When a 4-atom Fe cluster on single-layer hexagonal BN (lowest-energy structure lying parallel to the surface) is calculated with r²SCAN+rVV10 (remark: the flat form isn't level), the r$_{min}$(Fe-Fe) within the cluster is 2.25 Å, the shortest distance to a surface N atom is 2.12 Å, the overall charge state of the cluster from Bader charge analysis is 0.54 e, the net Hirshfeld spin moment of the cluster is 12.3 μ_B and the cluster–substrate binding energy excluding the relaxation of the detached cluster (positive = bound) is 0.95 eV.

When cluster of 4 Fe atoms on Ag(111) (most stable isomer not lying flat on the surface) is calculated with r²SCAN+rVV10, the r$_{min}$(Fe-Fe) within the cluster is 2.32 Å, the shortest distance to a surface Ag atom is 2.66 Å, the overall charge state of the cluster from Bader charge analysis is 0.72 e, the net Hirshfeld spin moment of the cluster is 13.0 μ_B and the cluster–substrate binding energy excluding the relaxation of the detached cluster (positive = bound) is 4.97 eV.

We ran r²SCAN+rVV10 on a supported Fe cluster of 3 atoms on α-SiO$_2$(101) (cristobalite) with 4.9 single SiOH/nm² (most stable isomer not lying flat on the surface) and found that its r$_{min}$(Fe-Fe) within the cluster is 2.23 Å, its shortest distance to a surface O atom is 2.14 Å, its overall charge state of the cluster from Bader charge analysis is 0.16 e, its net Hirshfeld spin moment of the cluster is 9.9 μ_B and its cluster–substrate binding energy excluding the relaxation of the detached cluster (positive = bound) is 1.36 eV.